Calculated properties

tetragonal RuSb2O6 (space group #136), (211) surface / DFT-r2SCAN / specific surface energy 0.5 J m-2
tetragonal Ba3Sn2O5S2 (space group #123), (100) surface / r²SCAN+rVV10 / specific surface energy 1.0 J m-2
triclinic gadolinium pyrogermanate (space group #1), (001) surface / DFT-r2SCAN / specific surface energy 0.9 J m-2
tetragonal Ta2ZnAl5 (space group #123), (101) surface / DFT-r2SCAN / specific surface energy 2.1 J m-2
triclinic C10H17 (space group #2), (-121) surface / r²SCAN+rVV10 / specific surface energy 0.1 J m-2
hexagonal Sc2InP (space group #194), (10-11) surface / DFT-r2SCAN / specific surface energy 1.0 J m-2
triclinic GeSiB2As4O13 (space group #1), (1-10) surface / DFT-r2SCAN / specific surface energy 0.3 J m-2
HfZn2Al (space group P4/mmm), (112) surface / DFT-PBEsol / specific surface energy 2.0 J m-2
tetragonal LiBa2GaP2S (space group #119), (105) surface / DFT-r2SCAN (remark: may be polar) / specific surface energy 0.6 J m-2
tetragonal YNi2InO7 (space group #91), (100) surface, without spin polarization / r²SCAN+U (remark: may be polar) / specific surface energy 1.7 J m-2
rhombohedral tin(II) selenide (space group #160), (11-20) surface / DFT-r2SCAN / specific surface energy 0.2 J m-2
MgBe7O8 (space group P3m1), (10-10) surface / DFT-r2SCAN / specific surface energy 1.2 J m-2
rhombohedral CdZn3B6O13 (space group #160), (13-41) surface / DFT-r2SCAN (remark: may be polar) / specific surface energy 1.4 J m-2
La3Sc2Al3O12 (space group Ia-3d), (211) surface / DFT-r2SCAN (remark: may be polar) / specific surface energy 1.7 J m-2
BaAu2 (space group P6/mmm), (10-12) surface / DFT-r2SCAN / specific surface energy 0.7 J m-2
fluorite-type CuAl2 (space group Fm-3m), (111) surface / DFT-PBEsol / specific surface energy 1.4 J m-2
LuBi3O6 (space group R3), (01-12) surface / DFT-r2SCAN / specific surface energy 0.4 J m-2
Ge2Te3 (space group R-3m), (01-18) surface / DFT-PBEsol / specific surface energy 0.2 J m-2
AuGaO2 (space group R-3m), (01-12) surface / DFT-r2SCAN / specific surface energy 0.8 J m-2
orthorhombic Sr3Bi2O (space group #63), (021) surface / r²SCAN+rVV10 (remark: perhaps lowered by a distortion) / specific surface energy 0.7 J m-2
Be2NOF5 (space group P212121), (101) surface / r²SCAN+rVV10 / specific surface energy 0.4 J m-2
orthorhombic Ta3SiC (space group #63), (150) surface / DFT-r2SCAN / specific surface energy 2.4 J m-2
trigonal Ti3Fe4SiTe2 (space group #156), (11-20) surface, without spin polarization / r²SCAN+rVV10 / specific surface energy 2.2 J m-2
tetragonal Rb2ZnSiTe4 (space group #121), (201) surface / DFT-r2SCAN / specific surface energy 0.3 J m-2